We ran r2SCAN on r2SCAN+rVV10 geometries on an F atom (in F4S, which has no bond to the surface; bonded to S; F-S 1.69 Å; one of 2 alike) of reacted SF6 (split into F4S (with no bond to the surface) and 2 × F (on Si)) on dimerized (100) surface of Si0.5Ge0.5 with (2×1) periodicity and one hydrogen atom adsorbed on each dimer atom (at a coverage of 0.82/nm²) (remark: one random arrangement of the alloy; other products may be lower; less sure, as electrons probably drifted into a level that the hole pulls down) and found that its Bader charge on F in the core-hole state, including the charge of the hole is 0.03 e and its screening electrons gained by the adsorbate with the core hole (Bader count, which overstates charge transfer) is 0.13. We ran LAK on LaGa2 in P6/mmm, no. 191 (cell and coordinates from the r²SCAN meta-GGA) (remark: the lattice has imaginary phonons at 295 K in one or more functionals) and found that its ballistic-limit conductance per cross-sectional area, current crossing the (0001) plane is 0.338 ×10¹⁵ S/m², its ballistic-limit conductance per cross-sectional area, current crossing the (10-10) plane is 0.434 ×10¹⁵ S/m², its ballistic-limit conductance per cross-sectional area, current crossing the (11-20) plane is 0.433 ×10¹⁵ S/m² and its ballistic-limit conductance per cross-sectional area, current crossing the (10-11) plane is 0.413 ×10¹⁵ S/m². We ran r2SCAN meta-GGA on La,Ce-codoped polar orthorhombic (Pca2_1) ZrO2 with La on 6.25% and Ce on 3.12% of the cation sites and compensating vacancies on 1.56% of the O sites (stress-free, one Zr29La2CeO63 SQS, homogeneous ferroelectric reversal, oxygen shifting across the cation planes via the Pbcm phase) (remark: the same calculation in r2SCAN+rVV10 missed its lab check; real films switch at far lower fields) and found that its intrinsic switching field from the maximum slope of the energy path, forward is 14.2 MV/cm and its intrinsic coercive field for backward switching, from the steepest slope of the energy path is 14.3 MV/cm. When t-phase Hf0.5Zr0.5O2 (P42/nmc) with 12.5% Gd (cation-site basis) and 3.12% compensating O vacancies (O-site basis) (Hf14Zr14Gd4O62 SQS supercell, one configuration, matched to the polar phase's (111) plane at +2% biaxial strain, own lowest-energy orientation) is calculated with r2SCAN+rVV10 (remark: the tetragonal cell is distorted, and is tetragonal only on average), the volumetric mass density is 8.085 g/cm³ and the effective polar phonon frequency ω_eff is 200 1/cm. We ran HSE06 hybrid DFT on Fe at the Ga position (Fe_Ga) in beta-Ga2O3 in C2/m, no. 12 (4i Wyckoff site, 6 O neighbours, mean distance 2.00 Å, chemical potentials set to the elemental phases) (remark: a hybrid suits this metal reservoir poorly; not checked against measurements) and found that its defect formation energy with EF halfway between the VBM and CBM is 0.61 eV, its most stable charge state with the Fermi level at midgap is 0.00 e, its formation energy (charge +2, Fermi level at VBM) is -0.30 eV, its formation energy (charge +1, Fermi level at VBM) is -0.04 eV, its formation energy (charge 0, Fermi level at VBM) is 0.61 eV and its formation energy (charge -1, Fermi level at VBM) is 4.37 eV. We ran r2SCAN meta-GGA on polar orthorhombic (Pca21) ZrO2 with Zn on 3.12% of the cation sites and Mo on 3.12% of the cation sites (stress-free, one quasi-random Zr30ZnMoO64 cell, single domain, axis 1 the long one and 3 along the polarization as counted from fluorite) (remark: not checked against measurements) and found that its elastic constant C11 is 268 GPa, its elastic constant C22 is 354 GPa, its elastic constant C33 is 357 GPa, its elastic constant C23 is 109 GPa, its elastic constant C13 is 68 GPa and its elastic constant C12 is 92 GPa. When aniline adsorbed on Ta (110), bare (1.23 nm² slab cell, gas phase at 10 Pa) is calculated with transition-state theory on rev-vdW-DF2//r2SCAN+rVV10 (remark: this method missed its lab check on desorption), the log10(θ) at adsorption-desorption equilibrium for the intact molecule, 250 °C, reactions ignored is 0.0. When Al on Si's site in alpha-quartz SiO2 in P3221 (in its lowest form at each charge) is calculated with HSE06 hybrid DFT (remark: not checked against measurements), the relaxation volume ΔV_rel of the -1 charge state, Fermi energy at the valence band edge is 11.1 Å^3, the relaxation volume at charge -1, Fermi level at the bottom of the conduction band is -5.8 Å^3, the sensitivity of the defect formation energy to biaxial tensile strain in the (001) plane, charge state -1, electron chemical potential at the VBM is -46 meV/%, the lowest slope of formation energy vs. tensile strain among defect orientations, uniaxial stress along [100], charge -1, Fermi level at the valence band maximum is -30 meV/% and the maximum strain derivative of the defect formation energy over orientations, uniaxial tension along [100], charge state -1, Fermi level at the VBM is -6 meV/%. We ran r2SCAN+rVV10 on wz-Al0.75Sc0.25N with a cation-site B concentration of 8.33% ((0001) epitaxial film, +2% biaxial strain, alloy modeled by one Al32Sc12B4N48 SQS) and found that its mean Z*⊥(N), perpendicular to c is -2.68 e and its mean BEC of N along c is -2.91 e. We ran PBE0-D3(BJ) on the gas-phase reaction Hf(NMe2)3(OEt) → HfH(NMe2)3 + MeCHO and found that its magnitude of the imaginary frequency at the transition state is 177 1/cm, its C-H distance of the breaking bond at the TS is 2.495 Å, its Hf-O distance of the breaking bond at the TS is 2.491 Å and its r‡(Hf···H), forming is 1.908 Å. When a perovskite cell of 8 SrTiO3 units with co-substitution of 1 Sr by Y and 1 Ti by Al (one quasirandom arrangement, vanishing stress tensor, sp. gr. P1, pseudocubic directions labeled so that a ≤ b ≤ c) is calculated with DFT-LDA (remark: not checked against measurements; the cell is polar, so this may be a frozen ferroelectric's response; omits the quantum motion that keeps real SrTiO3 non-polar; includes local shifts around the defects), the ionic dipole moment per unit volume from formal charges is 9.3 μC cm⁻². When the gas-phase reaction B(OiPr)3 + HF → BF(OiPr)2 + iPrOH is calculated with ωB97M-V//PBE0-D3(BJ) (remark: not checked against measurements), the ΔH_298K for the reaction is -10.1 kJ/mol, the free energy change ΔG for the reaction at 298 K, 1 bar is -27 kJ/mol, the free energy change ΔG for the reaction at 500 K, 1 bar is -40 kJ/mol and the free energy change ΔG for the reaction at 700 K, 1 bar is -53 kJ/mol. When SiI2 adsorbed on Si-terminated ZrSi2(021) (axes c < a < b) is calculated with rev-vdW-DF2 (remark: this method missed its lab check), the energy of adsorption (negative = exothermic) is -2.54 eV and the formation energy E_f with respect to gaseous HI, SiH4 and H2 is -2.62 eV. We ran transition-state theory on HSE06-D3(BJ)//r2SCAN+rVV10 on the reaction SiH4(g) → SiH3* + H* (dissociative adsorption) at neighbouring atoms of two dimers in one row (bare Si and bare Si) on hydrogen-passivated (2×1) reconstruction of the silicon (001) surface, outside the reaction site (2.36 nm² slab cell) (remark: r2SCAN+rVV10 missed its lab check on barriers; the saddle may be that of another motion) and found that its log rate (base 10, s⁻¹ per free site) with the gas at 1 Torr as the initial state, at 400 °C is 4.4, its log rate (base 10, s⁻¹ per free site) with the gas at 1 Torr as the initial state, at 600 °C is 4.2, its log rate (base 10, s⁻¹ per free site) with the gas at 1 Torr as the initial state, at 800 °C is 4.1, its log rate (base 10, s⁻¹ per free site) with the gas at 1 Torr as the initial state, at 1000 °C is 4.1, its common logarithm of the rate constant in s⁻¹ for the adsorbed reactant to cross the barrier at 400 °C is 10.4 and its common logarithm of the rate constant in s⁻¹ for the adsorbed reactant to cross the barrier at 600 °C is 10.7. We ran r2SCAN+rVV10 on freestanding 1T-SnSe2 monolayer with one Cl adatom and found that its stable charge state at midgap Fermi level is 1 e. When an inhibitor layer of methanethiol (bound by MeSH + NH2* → CH3S* + NH3) on amorphous Si3N4 film surface with NH2 and NH site densities of 4.3 and 4.3 nm⁻², respectively (lateral cell area: 1.16 nm²) is calculated with optB88-vdW//r2SCAN+rVV10 (remark: r2SCAN+rVV10 missed its lab check on layers' densities and losses; one patch of a glass that a learned potential made; the slab has a lower form; this layer may not form), the saturation packing density, limited by available sites or by a loss of over 0.5 eV in energy gain relative to the first molecule is 3.4 molecules per nm². We ran r2SCAN+rVV10 on the reaction Si-CH3 + NH3 → Si-NH2 + CH4 of one molecule with one Si-CH3 bond in hydrogenated amorphous silicon carbide (SiC:H) with 42% H (modelled as Si40C44H60) (at one 1.89 Å bond picked as typical, with the attacked Si bonded to 4 C, and the leaving C to 3 H and 1 Si at angles of 111°, 111° and 112° to the bond, in the product) (remark: the glass is a bond-switching model) and found that its partial charge of the attacked silicon from Bader analysis is 2.82 e and its Bader charge on the N atom of the molecule is -1.60 e. When a surface Cu atom (bonded to 9 Cu; level with the surface's top heavy atom; one of 16 alike) of bare (111)-oriented copper surface is calculated with PBEsol ΔSCF on r2SCAN+rVV10 geometries, the Cu 2p3/2 core-level binding energy (CLBE, Fermi-level reference, aligned to one measured peak) is 932.49 eV and the XPS chemical shift of Cu 2p3/2 from the substrate component is -0.32 eV. When an In atom (bonded to 5 O and 1 H; to 5 O without the defect; 1.99 Å from the defect) at interstitial H (charge -1; as H on metal; nearest metals Ga at 1.8 Å, In at 2.0 Å, Ga at 2.8 Å, Ga at 3.0 Å and Ga at 3.2 Å) in a-InGaZnO (In:Ga:Zn = 2:3:1) is calculated with r2SCAN meta-GGA (remark: such values missed their lab check, which had only other elements; a learned potential made the glass; usually not the lowest form at this charge), the indium-115 quadrupolar coupling C_Q is 236 MHz and the quadrupolar asymmetry is 0.46. We ran r2SCAN meta-GGA on an O atom (bonded to 1 In and 3 Zn; to 1 In and 2 Zn without the defect; 3.30 Å from the defect) at interstitial H (charge +1; as a hydroxyl; nearest metals Zn at 2.3 Å, Ga at 2.4 Å, Ga at 2.7 Å, Zn at 2.8 Å and Zn at 3.2 Å) in a-InGaZnO (In:Ga:Zn = 1:1:4) (remark: not checked against measurements; a learned potential made the glass; includes a lasting rearrangement of the glass; without the cell's charged background, about 0.2 eV higher per unit of positive charge; with the core hole its sign may differ) and found that its ΔEB(O 1s, initial state) with respect to the pristine-film O average is -0.09 eV and its O 1s binding energy shift without final-state effects, relative to the same atom in the absence of the defect is 0.87 eV. When polar orthorhombic (Pca21) ZrO2 with Ca on 3.12% of the cation sites and compensating vacancies on 1.56% of the O sites ((001) film at 0% biaxial strain, one quasi-random Zr31CaO63 cell, uniform polarization reversal with oxygen crossing the cation planes, through Pbcm) is calculated with r2SCAN meta-GGA (remark: not checked against measurements), the ferroelectric switching barrier is 146.0 meV per formula unit, the ΔE between final and initial polarization states, E_final − E_initial, with dopants kept on their original sites is -0.1 meV per formula unit and the half of the polarisation reversal 2P_s along the c-axis is 66.5 μC cm⁻². We ran r2SCAN meta-GGA on a Cu interstitial defect (Cu_i) in monoclinic HfO2 in P21/c, no. 14 (spin magnetic moments of 0 and 1 μB in charge states +3 and +2, respectively) (remark: the host also self-traps holes; such barriers missed their lab check, and real ones can be far lower) and found that its classical barrier for hole capture at charge state +2 (configuration-coordinate diagram) is 0.09 eV and its Marcus barrier for valence-band hole capture by the +2 charge state is 0.10 eV. We ran r2SCAN+rVV10 on the reaction Si-H + HBr → Si-Br + H2 of one molecule with one Si-H bond in amorphous SiN:H containing 20 at.% hydrogen (modeled as Si44N62H26) (one representative 1.47 Å bond, attacked Si coordinated by 1 H and 3 N, leaving H by 1 Si) (remark: this method missed its lab check on reaction energies; the glass is a bond-switching model) and found that its E_products − E_reactants (free molecule and empty glass as reactants, byproduct removed to the gas phase) is 0.30 eV. We ran r2SCAN meta-GGA on an O atom (bonded to 1 In and 2 Zn; 3.43 Å from the defect) at an O vacancy (charge +2; the missing O was bonded to 2 Ga and 1 Zn; nearest metals Ga at 2.1 Å, Zn at 2.4 Å, Zn at 3.1 Å, Ga at 3.2 Å and Zn at 3.5 Å) in amorphous In-Ga-Zn oxide (In:Ga:Zn = 1:1:2) (remark: such values missed their lab check; a learned potential made the glass) and found that its nuclear quadrupole coupling constant C_Q of ¹⁷O is 4.13 MHz and its quadrupolar asymmetry is 0.69. When a C atom (bonded to H, 2 C and Mg; one of 4 alike) of intact adsorbed MgCp2 on bare RuAl(110) (coverage 1.00 per nm²) is calculated with r2SCAN ΔSCF on r2SCAN+rVV10 geometries (remark: its lab check passed, but had no case like this; partly dissociated, with a bond stretched by over 18%; at best metastable, as a reacted form is lower), the C 1s core-level binding energy (CLBE, Fermi-level reference, aligned to one measured peak) is 284.09 eV. When a 5-layer stack of BN in Ab Ca Ab Ca Ac stacking (sites lettered from the bottom, anions in capitals) is calculated with DFT-LDA (remark: not checked against measurements), the VBM relative to the vacuum level above is -6.134 eV and the conduction band edge with respect to the vacuum level above the slab is -1.962 eV. When a Ga atom (bonded to 5 O; to 6 O without the defect; 2.22 Å from the defect) at an O vacancy holding one H (charge -1; as H on metal; the missing O was bonded to 2 Ga and 1 Zn; nearest metals Zn at 1.2 Å, Ga at 1.8 Å, Ga at 2.2 Å, Zn at 3.1 Å and Zn at 3.6 Å) in amorphous In-Ga-Zn oxide (In:Ga:Zn = 1:3:2) is calculated with r2SCAN meta-GGA (remark: such values missed their lab check; a learned potential made the glass; metals trap two of the electrons, and in HSE06 such forms are almost never as stable as charge +1; includes a lasting rearrangement of the glass), the nuclear quadrupole coupling constant C_Q of ⁷¹Ga is -10.9 MHz and the quadrupolar asymmetry is 0.67. We ran CCSD(T)//PBE0-D3(BJ) on the gas-phase reaction AlCpI2 → AlCpI + I (remark: not checked against measurements) and found that its ΔH_298K of reaction is 313.1 kJ/mol. When 3C-SiC (F-43m) with N on 1.56% of the C sites (7.6×10²⁰ cm⁻³) (periodic array of neutral dopants, at the undoped r2SCAN lattice, no spin-orbit coupling) is calculated with HSE06 on r2SCAN geometries (remark: not checked against measurements), the number of free electrons per dopant atom is 1 and the calculated undoped band-gap energy Eg0 is 2.223 eV. We ran r2SCAN+rVV10 on the reaction Hf(OiPr)4 → C12H27HfO4* + H* (by C-H scission; Hf(OiPr)4 = tetraisopropoxohafnium) at a full inhibitor layer of (dimethylamino)trimethylsilane (bound by SiMe3(NMe2) → SiC5H14N* + ½ H2; 1.9 per nm²) on Ru (0001), bare (lateral cell area: 1.57 nm²) (remark: an unconfirmed saddle; the inhibitors move aside, over an unknown barrier) and found that its reacting C–H bond distance at the saddle point is 1.53 Å, its reacting H–Ru bond distance at the saddle point is 2.71 Å and its reacting C–Ru bond distance at the saddle point is 2.29 Å. When a Zn atom (bonded to 4 O; 3.95 Å from the defect) at an O vacancy holding two H (charge 0; as two H on metals; the missing O was bonded to 2 In and 2 Zn; nearest metals Zn at 1.8 Å, Zn at 2.0 Å, In at 2.2 Å, Ga at 3.4 Å and Ga at 3.5 Å) in amorphous InGaZnO4 generated with a cooling rate of 270 K/ps is calculated with r2SCAN meta-GGA (remark: such values missed their lab check; a learned potential made the glass; includes a lasting rearrangement of the glass), the ⁶⁷Zn quadrupolar coupling constant C_Q is -14.1 MHz and the quadrupolar asymmetry is 0.72. We ran rev-vdW-DF2 with HSE06 band edges on interstitial Ta in GeSi3 in P-4m2 (an ordered alloy, with the pure elements as reservoirs) (remark: a lower state may be missing; not checked against measurements) and found that its defect formation energy with EF halfway between the VBM and CBM is 3.05 eV and its most stable charge state with the Fermi level at midgap is 1 e.